Calculated properties

Q: What does r2SCAN on HSE06 geometries give for the fluorine-oxygen pair (Fᵢ–O(C)) in 4H-SiC (space group P6₃mc) (4H polytype, charge 0, spin 1/2, on the quasi-cubic site of C, about Cs symmetry, nucleus: C with 4 Si at 1.87 to 1.89 Å, 4.46 Å from the atom with the most spin, mean of 2 alike) (remark: in a test radical the isotropic part was over 25% off the all-electron value)?
A: The A_iso(¹³C) is 33.6 MHz and the anisotropic ¹³C HFC A_aniso (A∥ = A_iso + 2A_aniso) is 1.05 MHz.